| Crystal | Case | Functional | Remark | Result |
|---|---|---|---|---|
| dissociation of adsorbed AlH₂F into adsorbed AlH₂ and an adsorbed F atom on Al-terminated γ-TiAl(110) | - | harmonic transition-state theory on r2SCAN+rVV10//rev-vdW-DF2 | the same calculation in rev-vdW-DF2 missed its lab check on barriers; a bond is so stretched that an adsorbate may be little more than its pieces; the slab's lower magnetic state isn't used | log10 of the rate constant of the forward reaction in s⁻¹ at 200 °C 6.1; log10 of the rate constant of the forward reaction in s⁻¹ at 300 °C 7.3; log10 of the rate constant of the forward reaction in s⁻¹ at 400 °C 8.2 |
| reaction CN* → C* + N* on Si-terminated hexagonal MoSi2(10-11) | - | harmonic transition-state theory on r2SCAN+rVV10//rev-vdW-DF2 | the same calculation in rev-vdW-DF2 missed its lab check on barriers; the surface itself rearranges; a much lower path may exist | log10 of the rate constant of the forward reaction in s⁻¹ at 200 °C -9.0; log10 of the rate constant of the forward reaction in s⁻¹ at 300 °C -5.2; log10 of the rate constant of the forward reaction in s⁻¹ at 400 °C -2.6 |
| reaction Ru(Me-amd)2(CO)2* → Ru(CH3NC(CH3)NCH2)(Me-amd)(CO)2* + H* on Ru(0001) | Me-amd: N,N'-dimethylacetamidinate | harmonic transition-state theory on r2SCAN+rVV10//rev-vdW-DF2 | the same calculation in rev-vdW-DF2 missed its lab check on barriers | log10 of the rate constant of the forward reaction in s⁻¹ at 200 °C 8.0; log10 of the rate constant of the forward reaction in s⁻¹ at 300 °C 9.0; log10 of the rate constant of the forward reaction in s⁻¹ at 400 °C 9.7; common logarithm of the rate constant of the back reaction in s⁻¹ per site, at 300 °C and unit coverages -5.3; log10 of the reactive uptake coefficient per gas-surface collision at T = 300 °C 0.0 |
| SiCl₃CH₃* → SiCl₂CH₃* + Cl* on Si-terminated TiSi(210) (b < c < a) | - | harmonic transition-state theory on RPBE//rev-vdW-DF2 | the reactant is unbound in this method, so this means little | log10 of the rate constant of the forward reaction in s⁻¹ at 200 °C 6.5; log10 of the rate constant of the forward reaction in s⁻¹ at 300 °C 7.5; log10 of the rate constant of the forward reaction in s⁻¹ at 400 °C 8.2 |
| the reaction Ir(MeCp)(cod)* + H* → Ir(cod)* + MeCpH* on Ir(111) | MeCpH: 1-methylcyclopentadiene, cod: 1,5-cyclooctadiene | harmonic transition-state theory on RPBE//rev-vdW-DF2 | the saddle is only one stage's, and another may be higher; DFT didn't follow the whole path | log10 of the forward rate constant in s⁻¹ at 200 °C, per site at unit coverages 2.9; log10 of the forward rate constant in s⁻¹ at 300 °C, per site at unit coverages 4.5; log10 of the forward rate constant in s⁻¹ at 400 °C, per site at unit coverages 5.7; common logarithm of the rate constant of the back reaction in s⁻¹ per site, at 300 °C and unit coverages -8.5 |
| CHNC(CH3)NC* → CNC(CH3)NC* + H* on Ni(111) | - | harmonic transition-state theory on r2SCAN+rVV10//rev-vdW-DF2 | the same calculation in rev-vdW-DF2 missed its lab check on barriers | log10 of the rate constant of the forward reaction in s⁻¹ at 200 °C 13.0; log10 of the rate constant of the forward reaction in s⁻¹ at 300 °C 13.1; log10 of the rate constant of the forward reaction in s⁻¹ at 400 °C 13.1; common logarithm of the rate constant of the back reaction in s⁻¹ per site, at 300 °C and unit coverages 5.6 |
| RhCl(CO)₂_ads + BH₂_ads → Rh(CO)₂_ads + BH₂Cl_ads over Rh(111) | - | harmonic transition-state theory on optB88-vdW//rev-vdW-DF2 | the same calculation in rev-vdW-DF2 missed its lab check on barriers | log10 of the forward rate constant in s⁻¹ at 200 °C, per site at unit coverages 5.4; log10 of the forward rate constant in s⁻¹ at 300 °C, per site at unit coverages 6.6; log10 of the forward rate constant in s⁻¹ at 400 °C, per site at unit coverages 7.4; common logarithm of the rate constant of the back reaction in s⁻¹ per site, at 300 °C and unit coverages 9.3 |
| HBr(a) → Br(a) + H(a) on the Si-terminated (111) face of the C54 polymorph of TiSi₂ | - | harmonic transition-state theory on rev-vdW-DF2 | this method missed its lab check on barriers; the saddle is mainly another motion than the bond's breaking | log10 of the rate constant of the forward reaction in s⁻¹ at 200 °C 12.2; log10 of the rate constant of the forward reaction in s⁻¹ at 300 °C 12.2; log10 of the rate constant of the forward reaction in s⁻¹ at 400 °C 12.1; common logarithm of the rate constant of the back reaction in s⁻¹ per site, at 300 °C and unit coverages 2.8; log10 of the reactive uptake coefficient per gas-surface collision at T = 300 °C -0.4 |
| Mo(110): Si₂* → 2 Si* | - | harmonic transition-state theory on RPBE//rev-vdW-DF2 | the saddle is mainly another motion than the bond's breaking | log10 of the rate constant of the forward reaction in s⁻¹ at 200 °C 5.4; log10 of the rate constant of the forward reaction in s⁻¹ at 300 °C 6.7; log10 of the rate constant of the forward reaction in s⁻¹ at 400 °C 7.6; common logarithm of the rate constant of the back reaction in s⁻¹ per site, at 300 °C and unit coverages 7.6 |
| decomposition of adsorbed SiH₂OC(CH₃)(CHC(CH₃)(O)) to adsorbed acetylacetonate and adsorbed SiH₂ on the silicon-terminated (011) face of RhSi in the MnP structure (indexed with b < a < c) | acac: acetylacetonate | harmonic transition-state theory on RPBE//rev-vdW-DF2 | - | log10 of the rate constant of the forward reaction in s⁻¹ at 200 °C 3.9; log10 of the rate constant of the forward reaction in s⁻¹ at 300 °C 5.6; log10 of the rate constant of the forward reaction in s⁻¹ at 400 °C 6.9; common logarithm of the rate constant of the back reaction in s⁻¹ per site, at 300 °C and unit coverages 13.1 |
| dissociation of adsorbed AlHI into AlH* and I* on Al-terminated Al₃Ti(110) | - | harmonic transition-state theory on rev-vdW-DF2 | this method missed its lab check on barriers | log10 of the rate constant of the forward reaction in s⁻¹ at 200 °C 11.8; log10 of the rate constant of the forward reaction in s⁻¹ at 300 °C 12.0; log10 of the rate constant of the forward reaction in s⁻¹ at 400 °C 12.1; common logarithm of the rate constant of the back reaction in s⁻¹ per site, at 300 °C and unit coverages 12.6 |
| elementary step AlH(CH₃)₂* + RhF₆* → AlH(CH₃)₂F* + RhF₅* on Al/Rh-terminated RhAl(110) | - | harmonic transition-state theory on RPBE//rev-vdW-DF2 | a bond is so stretched that an adsorbate may be little more than its pieces; only an estimate, as no saddle converged | log10 of the forward rate constant in s⁻¹ at 200 °C, per site at unit coverages 6.5; log10 of the forward rate constant in s⁻¹ at 300 °C, per site at unit coverages 7.4; log10 of the forward rate constant in s⁻¹ at 400 °C, per site at unit coverages 8.0 |